Computed values

We ran HSE06 on a (112̄0) slab of BaSrPd₂P₂ [P3̄m1, trigonal] (4.1 Å film) (remark: doubtful: it includes the strain energy of another functional's geometry) and found that its γ_surf is 0.82 J m-2. When the (0001) surface of SrHg3 [P63/mmc] (10.2 Å film) is calculated with PET-OMat-S (machine-learned potential), the γ_surf is 0.38 J m-2. When the (11-20) surface of NiBiTe [P3m1] (12.0 Å film) is calculated with SevenNet-l3i5 (machine-learned potential), the γ_surf is 0.46 J m-2. We ran PBEsol on a (010) slab of Y₂LuScO₆ [P2₁/c, monoclinic] (8.2 Å film) and found that its γ_surf is 1.38 J m-2. When a (101) slab of Ba₃Mg₂ [P4/mmm, tetragonal] (8.4 Å film) is calculated with r2SCAN, the γ_surf is 0.47 J m-2. We ran PET-OMat-S (machine-learned potential) on a (100) slab of TaRhCoZn [I4̄m2, tetragonal] (4.0 Å film) and found that its γ_surf is 2.04 J m-2. We ran r2SCAN on a (112̄0) slab of Cd₃HgS₂Se₂ [R3m, rhombohedral] (10.5 Å film) and found that its γ_surf is 0.35 J m-2. When the (10-10) surface of MgYAl4 [P-3m1] (4.8 Å film) is calculated with HSE06 (remark: doubtful: it includes the strain energy of another functional's geometry), the γ_surf is 1.03 J m-2. When a (110) slab of Ti₃Ir₂Pt [P4/mmm, tetragonal] (8.1 Å film) is calculated with rev-vdW-DF2 (remark: doubtful: it includes the strain energy of another functional's geometry), the γ_surf is 2.52 J m-2. We ran r2SCAN on a (010) slab of Sr₃As₂ [Immm, orthorhombic] (11.9 Å film) and found that its γ_surf is 0.45 J m-2. We ran r2SCAN on the (001) surface of Ti2TaNb8 [C2/m] (12.3 Å film) and found that its γ_surf is 2.35 J m-2. We ran LDA on the (11-20) surface of Sr2AsI [R-3m] (18.2 Å film) (remark: doubtful: it includes the strain energy of another functional's geometry) and found that its γ_surf is 0.70 J m-2. We ran r2SCAN on a (110) slab of Hf₄Ru₅Sn [P4/mmm, tetragonal] (9.1 Å film) and found that its γ_surf is 2.20 J m-2. We ran HSE06 on a (110) slab of MoRh [P4/mmm, tetragonal] (11.5 Å film) (remark: doubtful: it includes the strain energy of another functional's geometry) and found that its γ_surf is 3.13 J m-2. When a (001) slab of CsBeF₃ [P2₁2₁2₁, orthorhombic] (6.5 Å film) is calculated with r2SCAN, the γ_surf is 0.14 J m-2. We ran PET-OMAD-S (machine-learned potential) on the (100) surface of Rh2InP [Pmmn] (5.3 Å film) and found that its γ_surf is 1.52 J m-2. We ran r2SCAN on the (11-20) surface of Ti2Ta2Ru3Cu [R3m] (10.9 Å film) and found that its γ_surf is 2.25 J m-2. When the (100) surface of W2Mo13 [P-1] (10.2 Å film) is calculated with MACE-MPA-0 (machine-learned potential), the γ_surf is 3.15 J m-2. We ran r2SCAN on a (010) slab of IrB [Pnma, orthorhombic] (5.7 Å film) (remark: doubtful: it includes the strain energy of another functional's geometry) and found that its γ_surf is 2.17 J m-2. We ran HSE06 on a (110) slab of RuPtNi₂ [P4/mmm, tetragonal] (9.3 Å film) (remark: doubtful: it includes the strain energy of another functional's geometry) and found that its γ_surf is 2.54 J m-2. We ran HSE06 on a (001) slab of perovskite YbCoO₃ (10.0 Å film) (remark: doubtful: it includes the strain energy of another functional's geometry) and found that its γ_surf is 1.83 J m-2. When a (110) slab of TiO₂-II [Pbcn, orthorhombic] (10.5 Å film) is calculated with SevenNet-l3i5+D3(BJ) (machine-learned potential), the γ_surf is 1.25 J m-2. In the lab, TiO2 (rutile, P42/mnm) shows a mean surface energy of 2.2 J/m² (calorimetry). When a (100) slab of BaPtGa₃ [I4mm, tetragonal] (13.4 Å film) is calculated with r²SCAN+D3(BJ)+SOC (remark: doubtful: it includes the strain energy of another functional's geometry), the γ_surf is 1.08 J m-2. We ran PET-OMAD-S (machine-learned potential) on a (112̄0) slab of Pb₄SnS₄Te [R3m, rhombohedral] (8.5 Å film) (remark: doubtful: the cells may differ in a second way, such as a distortion that only some of them made, so their differences needn't come from the stated change) and found that its γ_surf is 0.31 J m-2.